Relaxed structures from a DFT study of Co(CO)3(NO) adsorbed on Si-terminated CoSi2(111) precovered with 5.4 CH3 per nm²

They can include metastable forms and reference structures, such as a clean host or a free molecule. Learned potentials proposed many of the starting structures, and made any amorphous part.

A slab (C9Co37H18NO4Si72), relaxed in rev-vdW-DF2 with the first 54 atoms held:
141
Lattice="11.3475 0 0 -5.6737 9.8272 0 0 0 30" pbc="T T F"
Si 0 2.184 6
Si 3.783 2.184 6
Si 7.565 2.184 6
Si -1.891 5.46 6
Si 1.891 5.46 6
Si 5.674 5.46 6
Si -3.782 8.735 6
Si 0 8.735 6
Si 3.783 8.735 6
Co 1.891 1.092 6.772
Co 5.674 1.092 6.772
Co 9.456 1.092 6.772
Co 0 4.368 6.772
Co 3.783 4.368 6.772
Co 7.565 4.368 6.772
Co -1.891 7.643 6.772
Co 1.891 7.643 6.772
Co 5.674 7.643 6.772
Si 0 0 7.544
Si 3.783 0 7.544
Si 7.565 0 7.544
Si -1.891 3.276 7.544
Si 1.891 3.276 7.544
Si 5.674 3.276 7.544
Si -3.783 6.552 7.544
Si 0 6.552 7.544
Si 3.783 6.552 7.544
Si 1.891 1.092 9.088
Si 5.674 1.092 9.088
Si 9.456 1.092 9.088
Si 0 4.368 9.088
Si 3.783 4.368 9.088
Si 7.565 4.368 9.088
Si -1.891 7.643 9.088
Si 1.891 7.643 9.088
Si 5.674 7.643 9.088
Co 0 0 9.861
Co 3.783 0 9.861
Co 7.565 0 9.861
Co -1.891 3.276 9.861
Co 1.891 3.276 9.861
Co 5.674 3.276 9.861
Co -3.783 6.552 9.861
Co 0 6.552 9.861
Co 3.783 6.552 9.861
Si 0 2.184 10.633
Si 3.783 2.184 10.633
Si 7.565 2.184 10.633
Si -1.891 5.46 10.633
Si 1.891 5.46 10.633
Si 5.674 5.46 10.633
Si -3.782 8.735 10.633
Si 0 8.735 10.633
Si 3.783 8.735 10.633
Si 9.437 3.249 12.149
Si 1.882 3.254 12.134
Si 5.669 3.26 12.134
Si 0.001 6.537 12.142
Si 3.785 6.535 12.139
Si 7.546 6.525 12.148
Si -1.9 9.808 12.134
Si 1.891 9.817 12.139
Si 5.659 9.803 12.14
Co -0.03 2.157 13.01
Co 3.751 2.153 13.007
Co 7.537 2.168 13.039
Co -1.908 5.437 12.979
Co 1.874 5.433 13
Co 5.656 5.427 13.041
Co -3.805 8.702 13.01
Co -0.018 8.715 12.999
Co 3.766 8.714 13.03
Si 1.876 1.072 13.52
Si 5.655 1.081 13.525
Si 0 4.347 13.533
Si 3.773 4.342 13.524
Si -1.896 7.638 13.534
Si 1.888 7.631 13.533
Si 9.443 1.072 13.565
Si 7.566 4.358 13.583
Si 5.66 7.629 13.565
Si -1.213 5.837 15.18
Si 0.718 2.55 15.26
Si 4.482 2.573 15.301
Si 8.238 2.565 15.296
Si 2.601 5.819 15.262
Si 6.348 5.837 15.296
Si 0.68 9.149 15.264
Si 4.465 9.119 15.333
Si -3.092 9.152 15.262
Co 2.615 1.495 15.591
Co 6.373 1.49 15.604
Co 4.489 4.753 15.604
Co 2.573 8.02 15.635
Co 10.168 1.504 15.661
Co 0.691 4.763 15.667
Co 8.275 4.769 15.741
Co -1.189 8.021 15.67
Co 6.397 8.038 15.662
Si 0.693 6.935 16.434
Si -1.194 3.657 16.465
Si -3.092 6.947 16.467
Si 0.719 0.402 16.625
Si 4.487 0.403 16.623
Si 8.257 0.397 16.629
Si 2.604 3.66 16.62
Si 4.481 6.935 16.628
Si 6.358 3.661 16.654
C 4.459 0.26 18.517
C 0.684 0.375 18.523
C 8.239 0.367 18.524
C 2.467 3.686 18.513
C 4.45 6.923 18.524
C 6.385 3.674 18.552
H 1.661 3.011 18.837
H -1.94 9.314 18.812
H 1.701 0.245 18.92
H 9.258 0.242 18.917
H 0.261 1.31 18.916
H 7.837 1.31 18.919
H 7.393 3.409 18.902
H 2.221 4.702 18.853
H 6.143 4.68 18.925
H 3.813 6.106 18.889
H 5.466 6.784 18.917
H 4.049 7.868 18.913
H 1.945 9.362 18.887
H 5.747 9.362 18.881
H -0.223 9.784 18.884
H 4.176 1.21 18.995
H 5.667 2.956 18.974
H 3.405 3.37 18.993
O 1.226 7.119 19.801
O -3.635 7.171 20.049
O -1.423 3.067 20.054
N 0.267 6.62 20.226
C -1.312 4.175 20.345
C -2.651 6.651 20.341
Co -1.096 5.893 20.809
C -1.254 5.814 22.597
O -1.334 5.775 23.742

A slab (C9Co37H18NO4Si72), relaxed in rev-vdW-DF2 with the first 54 atoms held:
141
Lattice="11.3475 0 0 -5.6737 9.8272 0 0 0 30" pbc="T T F"
Si 0 2.184 6
Si 3.783 2.184 6
Si 7.565 2.184 6
Si -1.891 5.46 6
Si 1.891 5.46 6
Si 5.674 5.46 6
Si -3.782 8.735 6
Si 0 8.735 6
Si 3.783 8.735 6
Co 1.891 1.092 6.772
Co 5.674 1.092 6.772
Co 9.456 1.092 6.772
Co 0 4.368 6.772
Co 3.783 4.368 6.772
Co 7.565 4.368 6.772
Co -1.891 7.643 6.772
Co 1.891 7.643 6.772
Co 5.674 7.643 6.772
Si 0 0 7.544
Si 3.783 0 7.544
Si 7.565 0 7.544
Si -1.891 3.276 7.544
Si 1.891 3.276 7.544
Si 5.674 3.276 7.544
Si -3.783 6.552 7.544
Si 0 6.552 7.544
Si 3.783 6.552 7.544
Si 1.891 1.092 9.088
Si 5.674 1.092 9.088
Si 9.456 1.092 9.088
Si 0 4.368 9.088
Si 3.783 4.368 9.088
Si 7.565 4.368 9.088
Si -1.891 7.643 9.088
Si 1.891 7.643 9.088
Si 5.674 7.643 9.088
Co 0 0 9.861
Co 3.783 0 9.861
Co 7.565 0 9.861
Co -1.891 3.276 9.861
Co 1.891 3.276 9.861
Co 5.674 3.276 9.861
Co -3.783 6.552 9.861
Co 0 6.552 9.861
Co 3.783 6.552 9.861
Si 0 2.184 10.633
Si 3.783 2.184 10.633
Si 7.565 2.184 10.633
Si -1.891 5.46 10.633
Si 1.891 5.46 10.633
Si 5.674 5.46 10.633
Si -3.782 8.735 10.633
Si 0 8.735 10.633
Si 3.783 8.735 10.633
Si 9.437 3.248 12.149
Si 1.882 3.254 12.134
Si 5.67 3.259 12.134
Si 0.001 6.537 12.142
Si 3.785 6.535 12.139
Si 7.547 6.524 12.148
Si -1.9 9.807 12.134
Si 1.891 9.816 12.14
Si 5.66 9.802 12.14
Co -0.029 2.156 13.01
Co 3.752 2.152 13.007
Co 7.538 2.167 13.04
Co -1.907 5.436 12.979
Co 1.874 5.432 13.001
Co 5.657 5.426 13.041
Co -3.805 8.701 13.01
Co -0.018 8.714 12.999
Co 3.767 8.713 13.03
Si 1.876 1.071 13.52
Si 5.656 1.08 13.525
Si 0.001 4.346 13.533
Si 3.773 4.34 13.525
Si -1.896 7.636 13.534
Si 1.889 7.63 13.533
Si 9.443 1.071 13.565
Si 7.567 4.357 13.584
Si 5.66 7.628 13.566
Si -1.214 5.835 15.18
Si 0.719 2.548 15.26
Si 4.482 2.571 15.302
Si 8.238 2.563 15.296
Si 2.602 5.818 15.262
Si 6.349 5.835 15.296
Si -3.092 9.15 15.262
Si 0.681 9.147 15.264
Si 4.466 9.117 15.333
Co 2.615 1.492 15.591
Co 6.374 1.488 15.605
Co 4.489 4.751 15.604
Co 2.573 8.018 15.636
Co 10.168 1.503 15.661
Co 0.691 4.761 15.668
Co 8.275 4.767 15.743
Co -1.188 8.019 15.669
Co 6.397 8.036 15.663
Si 0.693 6.933 16.435
Si -1.193 3.655 16.464
Si -3.092 6.945 16.468
Si 0.719 0.4 16.625
Si 4.487 0.4 16.623
Si 8.258 0.395 16.629
Si 2.604 3.658 16.62
Si 4.482 6.933 16.628
Si 6.359 3.658 16.655
C 4.46 0.252 18.517
C 0.687 0.369 18.523
C 8.243 0.365 18.524
C 2.47 3.679 18.514
C 4.452 6.917 18.524
C 6.386 3.667 18.553
H 1.671 2.996 18.837
H -1.945 9.311 18.81
H 9.26 0.217 18.914
H 1.707 0.256 18.918
H 0.249 1.295 18.919
H 7.863 1.316 18.92
H 7.399 3.417 18.902
H 2.213 4.693 18.856
H 6.128 4.667 18.93
H 3.813 6.1 18.888
H 5.468 6.776 18.916
H 4.052 7.862 18.916
H 5.766 9.344 18.88
H 1.933 9.373 18.888
H -0.225 9.767 18.882
H 4.186 1.202 18.999
H 5.68 2.936 18.973
H 3.412 3.372 18.991
O 1.241 7.123 19.824
O -1.388 3.058 20.038
O -3.623 7.142 20.074
N 0.284 6.617 20.247
C -1.281 4.163 20.338
C -2.636 6.628 20.363
Co -1.074 5.875 20.823
C -1.229 5.765 22.61
O -1.307 5.699 23.754

A slab (C9Co37H18NO4Si72), relaxed in rev-vdW-DF2 with the first 54 atoms held:
141
Lattice="11.3475 0 0 -5.6737 9.8272 0 0 0 30" pbc="T T F"
Si 0 2.184 6
Si 3.783 2.184 6
Si 7.565 2.184 6
Si -1.891 5.46 6
Si 1.891 5.46 6
Si 5.674 5.46 6
Si -3.782 8.735 6
Si 0 8.735 6
Si 3.783 8.735 6
Co 1.891 1.092 6.772
Co 5.674 1.092 6.772
Co 9.456 1.092 6.772
Co 0 4.368 6.772
Co 3.783 4.368 6.772
Co 7.565 4.368 6.772
Co -1.891 7.643 6.772
Co 1.891 7.643 6.772
Co 5.674 7.643 6.772
Si 0 0 7.544
Si 3.783 0 7.544
Si 7.565 0 7.544
Si -1.891 3.276 7.544
Si 1.891 3.276 7.544
Si 5.674 3.276 7.544
Si -3.783 6.552 7.544
Si 0 6.552 7.544
Si 3.783 6.552 7.544
Si 1.891 1.092 9.088
Si 5.674 1.092 9.088
Si 9.456 1.092 9.088
Si 0 4.368 9.088
Si 3.783 4.368 9.088
Si 7.565 4.368 9.088
Si -1.891 7.643 9.088
Si 1.891 7.643 9.088
Si 5.674 7.643 9.088
Co 0 0 9.861
Co 3.783 0 9.861
Co 7.565 0 9.861
Co -1.891 3.276 9.861
Co 1.891 3.276 9.861
Co 5.674 3.276 9.861
Co -3.783 6.552 9.861
Co 0 6.552 9.861
Co 3.783 6.552 9.861
Si 0 2.184 10.633
Si 3.783 2.184 10.633
Si 7.565 2.184 10.633
Si -1.891 5.46 10.633
Si 1.891 5.46 10.633
Si 5.674 5.46 10.633
Si -3.782 8.735 10.633
Si 0 8.735 10.633
Si 3.783 8.735 10.633
Si 5.675 3.247 12.149
Si 1.915 3.276 12.13
Si -0.007 6.53 12.135
Si 3.771 6.542 12.149
Si 7.537 6.517 12.139
Si -1.9 9.808 12.135
Si 9.433 3.239 12.157
Si 1.887 9.808 12.153
Si 5.646 9.798 12.157
Co 0.001 2.167 12.895
Co 3.767 2.152 13.021
Co -1.933 5.417 12.988
Co 1.866 5.442 13.021
Co 5.642 5.426 13.04
Co -3.826 8.696 12.991
Co -0.037 8.7 13.018
Co 7.564 2.137 13.058
Co 3.753 8.736 13.056
Si 1.875 1.074 13.507
Si -0.013 4.341 13.507
Si -1.92 7.613 13.502
Si 5.658 1.069 13.556
Si 3.761 4.345 13.558
Si 7.541 4.345 13.571
Si 1.874 7.623 13.558
Si 5.651 7.616 13.567
Si 9.521 1.116 13.668
Si 0.575 2.501 15.186
Si -1.238 5.841 15.246
Si -3.103 9.088 15.242
Si 4.416 2.542 15.33
Si 8.2 2.548 15.304
Si 2.529 5.809 15.332
Si 6.333 5.824 15.339
Si 0.639 9.087 15.279
Si 4.433 9.078 15.3
Co 2.515 1.456 15.623
Co 0.639 4.701 15.624
Co 4.449 4.739 15.646
Co -1.218 8.012 15.582
Co 6.332 1.448 15.675
Co 8.255 4.736 15.678
Co 2.548 8.014 15.677
Co 6.36 8.036 15.668
Co 10.079 1.433 15.971
Si 8.16 0.329 16.542
Si 0.679 0.355 16.506
Si -1.231 3.658 16.519
Si 4.422 0.353 16.62
Si 2.527 3.632 16.618
Si 6.323 3.642 16.646
Si -3.095 6.931 16.623
Si 0.64 6.909 16.625
Si 4.447 6.913 16.645
C 4.353 0.32 18.515
C 6.358 3.536 18.542
C 2.402 3.6 18.513
C -3.123 6.88 18.52
C 0.618 6.882 18.521
C 4.469 6.998 18.543
H 1.615 2.888 18.808
H 5.356 0.147 18.93
H 3.968 1.271 18.907
H 5.65 2.772 18.892
H 7.37 3.241 18.864
H 2.131 4.592 18.898
H 7.626 6.025 18.864
H -0.005 6.055 18.892
H -2.105 6.752 18.912
H 1.638 6.754 18.91
H 5.472 6.759 18.924
H -3.556 7.803 18.93
H 0.226 7.831 18.912
H 4.206 8.018 18.864
H -1.991 9.346 18.855
H 3.351 3.294 18.977
H 6.097 4.495 19.011
H 3.753 6.289 18.984
O 1.094 0.168 19.805
O 7.623 0.14 20.145
O -1.49 4.219 20.194
N 0.165 0.662 20.297
C 8.609 0.646 20.453
C -1.383 3.111 20.482
Co 10.17 1.388 20.929
C 10.022 1.449 22.72
O 9.946 1.478 23.866

A slab (C9Co37H18NO4Si72), relaxed in rev-vdW-DF2 with the first 54 atoms held:
141
Lattice="11.3475 0 0 -5.6737 9.8272 0 0 0 30" pbc="T T F"
Si 0 2.184 6
Si 3.783 2.184 6
Si 7.565 2.184 6
Si -1.891 5.46 6
Si 1.891 5.46 6
Si 5.674 5.46 6
Si -3.782 8.735 6
Si 0 8.735 6
Si 3.783 8.735 6
Co 1.891 1.092 6.772
Co 5.674 1.092 6.772
Co 9.456 1.092 6.772
Co 0 4.368 6.772
Co 3.783 4.368 6.772
Co 7.565 4.368 6.772
Co -1.891 7.643 6.772
Co 1.891 7.643 6.772
Co 5.674 7.643 6.772
Si 0 0 7.544
Si 3.783 0 7.544
Si 7.565 0 7.544
Si -1.891 3.276 7.544
Si 1.891 3.276 7.544
Si 5.674 3.276 7.544
Si -3.783 6.552 7.544
Si 0 6.552 7.544
Si 3.783 6.552 7.544
Si 1.891 1.092 9.088
Si 5.674 1.092 9.088
Si 9.456 1.092 9.088
Si 0 4.368 9.088
Si 3.783 4.368 9.088
Si 7.565 4.368 9.088
Si -1.891 7.643 9.088
Si 1.891 7.643 9.088
Si 5.674 7.643 9.088
Co 0 0 9.861
Co 3.783 0 9.861
Co 7.565 0 9.861
Co -1.891 3.276 9.861
Co 1.891 3.276 9.861
Co 5.674 3.276 9.861
Co -3.783 6.552 9.861
Co 0 6.552 9.861
Co 3.783 6.552 9.861
Si 0 2.184 10.633
Si 3.783 2.184 10.633
Si 7.565 2.184 10.633
Si -1.891 5.46 10.633
Si 1.891 5.46 10.633
Si 5.674 5.46 10.633
Si -3.782 8.735 10.633
Si 0 8.735 10.633
Si 3.783 8.735 10.633
Si 5.675 3.247 12.148
Si 1.915 3.275 12.13
Si -0.007 6.53 12.134
Si 3.772 6.542 12.149
Si 7.538 6.517 12.139
Si -1.9 9.808 12.135
Si 9.434 3.239 12.157
Si 1.888 9.808 12.153
Si 5.647 9.797 12.157
Co 0.001 2.166 12.897
Co 3.768 2.152 13.021
Co -1.932 5.417 12.989
Co 1.866 5.442 13.021
Co 5.642 5.426 13.04
Co -3.825 8.696 12.992
Co -0.036 8.7 13.017
Co 7.564 2.138 13.057
Co 3.753 8.735 13.055
Si 1.876 1.074 13.507
Si -0.012 4.342 13.507
Si -1.919 7.613 13.502
Si 5.659 1.069 13.555
Si 3.761 4.345 13.557
Si 7.542 4.345 13.57
Si 1.874 7.623 13.557
Si 5.652 7.616 13.566
Si 9.52 1.115 13.665
Si 0.581 2.504 15.188
Si -1.235 5.842 15.246
Si -3.099 9.088 15.243
Si 4.42 2.543 15.329
Si 8.202 2.55 15.302
Si 2.532 5.81 15.331
Si 6.335 5.825 15.338
Si 0.642 9.088 15.278
Si 4.436 9.078 15.299
Co 2.52 1.457 15.624
Co 0.642 4.703 15.623
Co 4.451 4.74 15.645
Co -1.216 8.013 15.581
Co 6.336 1.45 15.673
Co 8.258 4.737 15.676
Co 2.551 8.015 15.675
Co 6.363 8.036 15.667
Co 10.083 1.435 15.964
Si 8.164 0.33 16.54
Si 0.682 0.355 16.503
Si -1.228 3.659 16.516
Si 4.427 0.354 16.62
Si 2.53 3.633 16.618
Si 6.327 3.643 16.645
Si -3.092 6.931 16.623
Si 0.644 6.912 16.624
Si 4.45 6.914 16.644
C 4.368 0.32 18.515
C 6.359 3.539 18.542
C 2.403 3.602 18.513
C -3.12 6.878 18.52
C 0.624 6.886 18.521
C 4.472 6.998 18.542
H 1.61 2.897 18.809
H 5.375 0.159 18.924
H 3.975 1.267 18.909
H 5.652 2.774 18.891
H 7.37 3.249 18.867
H 2.139 4.596 18.898
H 7.625 6.026 18.863
H 0 6.061 18.894
H -2.102 6.744 18.911
H 1.644 6.758 18.908
H 5.473 6.752 18.922
H -3.546 7.803 18.932
H 0.234 7.837 18.91
H 4.218 8.02 18.863
H -1.964 9.338 18.859
H 3.349 3.289 18.979
H 6.093 4.499 19.008
H 3.751 6.295 18.983
O 1.131 0.172 19.806
O 7.657 0.146 20.146
O -1.459 4.218 20.186
N 0.2 0.663 20.298
C 8.643 0.649 20.458
C -1.35 3.112 20.481
Co 10.206 1.389 20.933
C 10.07 1.451 22.724
O 10.006 1.479 23.871

A slab (C9Co37H18NO4Si72), relaxed in rev-vdW-DF2 with the first 54 atoms held:
141
Lattice="11.3475 0 0 -5.6737 9.8272 0 0 0 30" pbc="T T F"
Si 0 2.184 6
Si 3.783 2.184 6
Si 7.565 2.184 6
Si -1.891 5.46 6
Si 1.891 5.46 6
Si 5.674 5.46 6
Si -3.782 8.735 6
Si 0 8.735 6
Si 3.783 8.735 6
Co 1.891 1.092 6.772
Co 5.674 1.092 6.772
Co 9.456 1.092 6.772
Co 0 4.368 6.772
Co 3.783 4.368 6.772
Co 7.565 4.368 6.772
Co -1.891 7.643 6.772
Co 1.891 7.643 6.772
Co 5.674 7.643 6.772
Si 0 0 7.544
Si 3.783 0 7.544
Si 7.565 0 7.544
Si -1.891 3.276 7.544
Si 1.891 3.276 7.544
Si 5.674 3.276 7.544
Si -3.783 6.552 7.544
Si 0 6.552 7.544
Si 3.783 6.552 7.544
Si 1.891 1.092 9.088
Si 5.674 1.092 9.088
Si 9.456 1.092 9.088
Si 0 4.368 9.088
Si 3.783 4.368 9.088
Si 7.565 4.368 9.088
Si -1.891 7.643 9.088
Si 1.891 7.643 9.088
Si 5.674 7.643 9.088
Co 0 0 9.861
Co 3.783 0 9.861
Co 7.565 0 9.861
Co -1.891 3.276 9.861
Co 1.891 3.276 9.861
Co 5.674 3.276 9.861
Co -3.783 6.552 9.861
Co 0 6.552 9.861
Co 3.783 6.552 9.861
Si 0 2.184 10.633
Si 3.783 2.184 10.633
Si 7.565 2.184 10.633
Si -1.891 5.46 10.633
Si 1.891 5.46 10.633
Si 5.674 5.46 10.633
Si -3.782 8.735 10.633
Si 0 8.735 10.633
Si 3.783 8.735 10.633
Si 9.436 3.248 12.149
Si 1.881 3.253 12.134
Si 5.669 3.259 12.135
Si 0.001 6.537 12.142
Si 3.784 6.534 12.14
Si 7.545 6.523 12.149
Si -1.901 9.807 12.134
Si 1.89 9.817 12.14
Si 5.659 9.802 12.14
Co -0.031 2.156 13.009
Co 3.75 2.152 13.007
Co 7.536 2.167 13.04
Co -1.908 5.435 12.976
Co 1.873 5.432 13
Co 5.655 5.426 13.042
Co -3.807 8.701 13.01
Co -0.019 8.714 12.998
Co 3.765 8.712 13.03
Si 1.874 1.07 13.521
Si 5.654 1.08 13.525
Si -0.001 4.346 13.533
Si 3.772 4.34 13.524
Si -1.897 7.636 13.534
Si 1.887 7.629 13.532
Si 9.441 1.071 13.566
Si 7.566 4.358 13.587
Si 5.659 7.627 13.567
Si -1.22 5.832 15.18
Si 0.715 2.547 15.261
Si 4.478 2.569 15.302
Si 8.234 2.562 15.299
Si 2.597 5.816 15.262
Si 6.344 5.833 15.299
Si -3.097 9.147 15.262
Si 0.676 9.145 15.264
Si 4.462 9.116 15.334
Co 2.611 1.49 15.592
Co 6.37 1.486 15.606
Co 4.485 4.75 15.605
Co 2.569 8.017 15.634
Co 10.164 1.502 15.663
Co 0.687 4.76 15.668
Co 8.27 4.764 15.748
Co -1.193 8.017 15.67
Co 6.392 8.034 15.665
Si 0.688 6.932 16.433
Si -1.197 3.654 16.468
Si -3.096 6.943 16.471
Si 0.715 0.398 16.627
Si 4.482 0.398 16.624
Si 8.253 0.393 16.63
Si 2.599 3.656 16.621
Si 4.475 6.931 16.629
Si 6.353 3.656 16.657
C 4.453 0.251 18.517
C 0.679 0.37 18.525
C 8.235 0.36 18.525
C 2.459 3.675 18.514
C 4.431 6.915 18.524
C 6.373 3.662 18.555
H 1.659 2.992 18.834
H -1.952 9.309 18.809
H 9.252 0.222 18.917
H 1.698 0.269 18.923
H 0.229 1.292 18.919
H 7.844 1.307 18.922
H 7.382 3.402 18.908
H 2.201 4.688 18.857
H 6.122 4.664 18.932
H 3.775 6.11 18.882
H 5.441 6.755 18.925
H 4.046 7.867 18.913
H 5.766 9.339 18.881
H 1.932 9.362 18.886
H -0.232 9.767 18.885
H 4.176 1.2 18.998
H 5.659 2.936 18.97
H 3.4 3.368 18.995
O 1.185 7.112 19.789
O -1.438 3.05 20.077
O -3.673 7.14 20.065
N 0.232 6.611 20.227
C -1.332 4.159 20.363
C -2.685 6.627 20.355
Co -1.124 5.879 20.821
C -1.279 5.805 22.609
O -1.358 5.768 23.755

A slab (C9Co37H18NO4Si72), relaxed in rev-vdW-DF2 with the first 54 atoms held:
141
Lattice="11.3475 0 0 -5.6737 9.8272 0 0 0 30" pbc="T T F"
Si 0 2.184 6
Si 3.783 2.184 6
Si 7.565 2.184 6
Si -1.891 5.46 6
Si 1.891 5.46 6
Si 5.674 5.46 6
Si -3.782 8.735 6
Si 0 8.735 6
Si 3.783 8.735 6
Co 1.891 1.092 6.772
Co 5.674 1.092 6.772
Co 9.456 1.092 6.772
Co 0 4.368 6.772
Co 3.783 4.368 6.772
Co 7.565 4.368 6.772
Co -1.891 7.643 6.772
Co 1.891 7.643 6.772
Co 5.674 7.643 6.772
Si 0 0 7.544
Si 3.783 0 7.544
Si 7.565 0 7.544
Si -1.891 3.276 7.544
Si 1.891 3.276 7.544
Si 5.674 3.276 7.544
Si -3.783 6.552 7.544
Si 0 6.552 7.544
Si 3.783 6.552 7.544
Si 1.891 1.092 9.088
Si 5.674 1.092 9.088
Si 9.456 1.092 9.088
Si 0 4.368 9.088
Si 3.783 4.368 9.088
Si 7.565 4.368 9.088
Si -1.891 7.643 9.088
Si 1.891 7.643 9.088
Si 5.674 7.643 9.088
Co 0 0 9.861
Co 3.783 0 9.861
Co 7.565 0 9.861
Co -1.891 3.276 9.861
Co 1.891 3.276 9.861
Co 5.674 3.276 9.861
Co -3.783 6.552 9.861
Co 0 6.552 9.861
Co 3.783 6.552 9.861
Si 0 2.184 10.633
Si 3.783 2.184 10.633
Si 7.565 2.184 10.633
Si -1.891 5.46 10.633
Si 1.891 5.46 10.633
Si 5.674 5.46 10.633
Si -3.782 8.735 10.633
Si 0 8.735 10.633
Si 3.783 8.735 10.633
Si 1.891 3.262 12.14
Si 5.67 3.261 12.14
Si 9.453 3.256 12.135
Si 0.001 6.532 12.137
Si 3.779 6.528 12.141
Si 7.56 6.527 12.138
Si -1.889 9.812 12.136
Si 1.881 9.803 12.137
Si 5.672 9.807 12.134
Co -0.018 2.16 13.021
Co 3.771 2.162 13.024
Co 7.547 2.158 13.014
Co -1.91 5.426 13.017
Co 1.875 5.442 13.031
Co 5.658 5.437 13.037
Co -3.799 8.711 13.011
Co -0.018 8.709 13.02
Co 3.764 8.708 13.011
Si 1.896 1.074 13.536
Si 9.45 1.073 13.526
Si -0.004 4.361 13.548
Si -1.897 7.623 13.525
Si 5.673 7.625 13.543
Si 5.669 1.079 13.557
Si 3.776 4.355 13.561
Si 7.555 4.355 13.552
Si 1.888 7.63 13.562
Si 0.762 2.608 15.247
Si 8.283 2.591 15.249
Si 4.514 9.126 15.241
Si 4.513 2.588 15.336
Si -1.167 5.885 15.287
Si 2.612 5.872 15.34
Si 6.41 5.86 15.337
Si -3.021 9.12 15.28
Si 0.719 9.139 15.288
Co 2.631 1.494 15.625
Co 6.425 1.501 15.632
Co 10.223 1.513 15.61
Co 0.727 4.779 15.639
Co 4.522 4.785 15.62
Co 8.322 4.766 15.628
Co -1.134 8.054 15.582
Co 2.635 8.077 15.641
Co 6.423 8.065 15.612
Si 0.745 0.407 16.47
Si 8.324 0.429 16.532
Si -1.148 3.653 16.527
Si 4.528 0.401 16.649
Si 6.414 3.688 16.649
Si -3.024 6.966 16.639
Si 4.53 6.968 16.642
Si 2.642 3.696 16.652
Si 0.737 6.98 16.66
N 0.455 0.546 18.243
Co 10.209 1.584 18.322
C 4.456 0.383 18.536
C 8.479 0.76 18.466
C -1.325 3.461 18.484
C 6.384 3.639 18.543
C 2.542 3.652 18.544
C -3.063 6.948 18.527
C 0.749 6.992 18.55
C 4.538 7.052 18.535
H 4.001 1.309 18.914
H 1.902 2.819 18.871
H 5.755 2.807 18.888
H 2.106 4.586 18.925
H 5.979 4.578 18.947
H 7.703 6.09 18.89
H 1.766 6.797 18.919
H -2.047 6.851 18.929
H 5.568 6.995 18.916
H -3.514 7.877 18.909
H 0.44 7.976 18.93
H 4.105 8.006 18.873
H -1.835 9.373 18.886
H 5.466 0.288 18.96
H 3.539 3.525 18.991
H 7.393 3.488 18.951
H 0.076 6.223 18.956
H 3.958 6.226 18.973
O 1.111 0.077 19.189
O 7.774 0.473 19.384
O -1.411 4.265 19.358
C 10.302 1.547 20.067
O 10.359 1.532 21.212

A slab (C6Co36H18Si72), relaxed in rev-vdW-DF2 with the first 54 atoms held:
132
Lattice="11.3475 0 0 -5.6737 9.8272 0 0 0 30" pbc="T T F"
Si 0 2.184 6
Si 3.783 2.184 6
Si 7.565 2.184 6
Si -1.891 5.46 6
Si 1.891 5.46 6
Si 5.674 5.46 6
Si -3.782 8.735 6
Si 0 8.735 6
Si 3.783 8.735 6
Co 1.891 1.092 6.772
Co 5.674 1.092 6.772
Co 9.456 1.092 6.772
Co 0 4.368 6.772
Co 3.783 4.368 6.772
Co 7.565 4.368 6.772
Co -1.891 7.643 6.772
Co 1.891 7.643 6.772
Co 5.674 7.643 6.772
Si 0 0 7.544
Si 3.783 0 7.544
Si 7.565 0 7.544
Si -1.891 3.276 7.544
Si 1.891 3.276 7.544
Si 5.674 3.276 7.544
Si -3.783 6.552 7.544
Si 0 6.552 7.544
Si 3.783 6.552 7.544
Si 1.891 1.092 9.088
Si 5.674 1.092 9.088
Si 9.456 1.092 9.088
Si 0 4.368 9.088
Si 3.783 4.368 9.088
Si 7.565 4.368 9.088
Si -1.891 7.643 9.088
Si 1.891 7.643 9.088
Si 5.674 7.643 9.088
Co 0 0 9.861
Co 3.783 0 9.861
Co 7.565 0 9.861
Co -1.891 3.276 9.861
Co 1.891 3.276 9.861
Co 5.674 3.276 9.861
Co -3.783 6.552 9.861
Co 0 6.552 9.861
Co 3.783 6.552 9.861
Si 0 2.184 10.633
Si 3.783 2.184 10.633
Si 7.565 2.184 10.633
Si -1.891 5.46 10.633
Si 1.891 5.46 10.633
Si 5.674 5.46 10.633
Si -3.782 8.735 10.633
Si 0 8.735 10.633
Si 3.783 8.735 10.633
Si 5.676 3.247 12.148
Si 1.915 3.275 12.13
Si -0.008 6.53 12.134
Si 3.771 6.543 12.149
Si 7.537 6.517 12.139
Si -1.9 9.808 12.135
Si 9.433 3.238 12.157
Si 1.886 9.808 12.154
Si 5.646 9.797 12.158
Co 0.001 2.166 12.895
Co 3.768 2.151 13.02
Co -1.932 5.417 12.987
Co 1.866 5.442 13.021
Co 5.642 5.426 13.04
Co -3.827 8.696 12.99
Co -0.037 8.7 13.018
Co 7.564 2.138 13.057
Co 3.752 8.736 13.056
Si 1.875 1.074 13.508
Si -0.013 4.34 13.506
Si -1.921 7.613 13.501
Si 5.659 1.069 13.556
Si 3.761 4.345 13.555
Si 7.542 4.345 13.572
Si 1.873 7.623 13.558
Si 5.651 7.616 13.568
Si 9.522 1.117 13.669
Si 0.573 2.497 15.187
Si -1.237 5.84 15.244
Si -3.107 9.086 15.242
Si 4.414 2.541 15.328
Si 8.199 2.548 15.303
Si 2.529 5.807 15.33
Si 6.332 5.824 15.339
Si 0.637 9.087 15.279
Si 4.43 9.078 15.302
Co 2.515 1.453 15.626
Co 0.64 4.699 15.622
Co 4.449 4.738 15.642
Co -1.22 8.012 15.582
Co 6.331 1.449 15.676
Co 8.255 4.738 15.679
Co 2.544 8.013 15.679
Co 6.356 8.035 15.671
Co 10.076 1.433 15.966
Si 8.157 0.329 16.548
Si 0.675 0.354 16.515
Si -1.232 3.656 16.519
Si 4.423 0.353 16.619
Si 2.528 3.63 16.618
Si 6.323 3.643 16.646
Si -3.096 6.932 16.621
Si 0.637 6.906 16.62
Si 4.443 6.911 16.643
C 4.366 0.33 18.515
C 6.37 3.548 18.542
C 2.421 3.591 18.512
C -3.132 6.896 18.52
C 0.608 6.86 18.518
C 4.454 6.987 18.539
H 1.666 2.849 18.817
H 5.363 0.105 18.923
H 4.04 1.304 18.905
H 5.672 2.779 18.901
H 7.385 3.267 18.863
H 2.117 4.572 18.902
H -0.021 6.031 18.876
H 7.588 6.064 18.868
H -2.119 6.742 18.917
H 1.625 6.722 18.91
H 5.454 6.749 18.926
H -3.54 7.835 18.922
H 0.217 7.807 18.917
H 4.187 8.004 18.865
H -2.018 9.397 18.869
H 3.387 3.322 18.963
H 6.098 4.508 19.003
H 3.738 6.272 18.97
